Calculated properties

* Ir-on-Ir(100) thermal ALD (Ir(hfac)(CO)2 → HCOOH), doses: 10 Pa for 2 s then 100 Pa for 10 s, with 5 s purges, hfac: hexafluoroacetylacetonate: a mean-field microkinetic model on RPBE//rev-vdW-DF2 (worse than guessing on published processes) (remark: this model missed its lab check; the model has no sink for the precursor's carbon, so any that stays limits growth) onset temperature of the ALD window in a scan from 50 to 400 °C 350 °C
* thermal ALD of Ru on Ru(10-11) from Ru(acac)2(CO)2, then N2H4, doses: 10 Pa for 2 s then 100 Pa for 10 s, with 5 s purges, acac: acetylacetonate: a mean-field microkinetic model on r²SCAN+rVV10//rev-vdW-DF2 (worse than guessing on published processes) (remark: this model missed its lab check; the precursor already loosens a ligand as it lands; the model has no sink for the precursor's carbon, so any that stays limits growth) onset temperature of the ALD window in a scan from 50 to 400 °C 350 °C
* MoSi2 deposited by thermal ALD (MoF6 pulse, then Si2H6 pulse) on Mo/Si-terminated tetragonal MoSi2(110), doses: 10 Pa for 2 s then 100 Pa for 10 s, with 5 s purges: a mean-field microkinetic model on optB88-vdW//rev-vdW-DF2 (worse than guessing on published processes) (remark: this model missed its lab check; some by-products' volatility is assumed; saturation is unsure, as dense layers rebuild the surface; the window has gaps; a dose's limit may be the assumed depth at some temperatures; near this end, the outcome rests on a by-product's vapour pressure, which is very unsure) onset temperature of the ALD window in a scan from 50 to 400 °C 75 °C
* thermal ALD of Ni on Ni(111) from Ni(EtCp)2, then NH3, then H2, doses: 10 Pa for 2 s then 100 Pa for 10 s then 100 Pa for 10 s, with 5 s purges: a mean-field microkinetic model on optB88-vdW//rev-vdW-DF2 (worse than guessing on published processes) (remark: this model missed its lab check; the model has no sink for the precursor's carbon, so any that stays limits growth) onset temperature of the ALD window in a scan from 50 to 400 °C 375 °C
* Rh(211) substrate under thermal ALD cycles of Rh(MeCp)(chd) followed by HCOOH, doses: 10 Pa for 2 s then 100 Pa for 10 s, with 5 s purges, chd: 1,3-cyclohexadiene: a mean-field microkinetic model on r²SCAN+rVV10//rev-vdW-DF2 (worse than guessing on published processes) (remark: this model missed its lab check; every site acts as a step edge in the model; the precursor already loosens a ligand as it lands; the model has no sink for the precursor's carbon, so any that stays limits growth; the slab's lower magnetic state isn't used) onset temperature of the ALD window in a scan from 50 to 400 °C 375 °C
* thermal ALD of W on W(110) from WOF4, then Si2H6, doses: 10 Pa for 2 s then 100 Pa for 10 s, with 5 s purges: a mean-field microkinetic model on rev-vdW-DF2 (worse than guessing on published processes) (remark: this model missed its lab check; some by-products' volatility is assumed; saturation is unsure, as dense layers rebuild the surface; rests on which adsorbates are assumed to crowd each other; the film may be impure; by-products leave only because the model's crowding weakens their binding; near this end, the outcome rests on a by-product's vapour pressure, which is very unsure) onset temperature of the ALD window in a scan from 50 to 400 °C 175 °C